Sn on Hf's site next to Ti on Hf's site in monoclinic HfO2 in P21/c (charge +1, spin 1/2, about C1 symmetry, nucleus: O with 3 Hf at 2.03 to 2.15 Å, 2.72 Å from the atom with the most spin) was studied in DD-PBE0 on HSE06 geometries, where its a_iso(¹⁷O) equals -6.67 MHz, its A_dip(¹⁷O) (A∥ = A_iso + 2A_dip) equals -7.37 MHz, its ¹⁷O nuclear quadrupole coupling e²Qq/h equals 0.84 MHz and its spin-up minus spin-down electron count in the atom's Voronoi cell equals 0.042 electrons.